Calculated properties

MeOH adsorbed on Si(111), with one H on each top Si atom, coverage 0.87 per nm², intact by rev-vdW-DF2//r2SCAN+rVV10 (remark: not checked against measurements) -> E_ads (negative for stable adsorption) -0.18 eV